compound & space group & method & heat of formation [eV per atom] \\
\hline
C$_{3}$Hf$_{2}$Ta & C2/m, No. 12 & r2SCAN meta-GGA & -0.99 \\
EuCu & Pnma & r2SCAN+rVV10 & -0.11 \\
N$_{6}$Ta$_{3}$Y & P2$_{1}$/m, No. 11 & r2SCAN meta-GGA & -1.28 \\
P$_{2}$SiTc$_{3}$Zr$_{3}$ & P-62m, No. 189 & r2SCAN meta-GGA & -1.15 \\
Ga$_{6}$La & P4/nbm, No. 125 & r2SCAN meta-GGA & -0.41 \\
CdZn4S5 & P3m1 & r2SCAN meta-GGA & -0.92 \\
AgInMo$_{2}$O$_{8}$ & C2, No. 5 & HSE06 hybrid DFT & -1.59 \\
RuPt15B16 & Cm & r2SCAN meta-GGA & -0.18 \\
elpasolite Br$_{6}$Cs$_{2}$NaY & Fm-3m, No. 225 & r2SCAN+rVV10 & -2.11 \\
CuCd2GaSe4 & I-42m & r2SCAN+rVV10 & -0.62 \\
BaGeMg & P4/nmm, No. 129 & r2SCAN meta-GGA & -0.65 \\
NiC$_{6}$ON$_{2}$H$_{4}$Cl$_{2}$ & P2/c, No. 13 & r2SCAN+rVV10 & -0.14 \\
Ir$_{2}$O$_{7}$Sc$_{2}$ & Fd-3m, No. 227 & r2SCAN meta-GGA & -2.18 \\
AgSeY$_{2}$ & P6$_{3}$/mmc, No. 194 & r2SCAN meta-GGA & -1.07 \\
Ca$_{3}$Li$_{2}$P$_{4}$Zn$_{2}$ & P-3m1, No. 164 & r2SCAN+rVV10 & -1.01 \\
antiperovskite Ca3PbO & Pm-3m & r2SCAN+rVV10 & -1.80 \\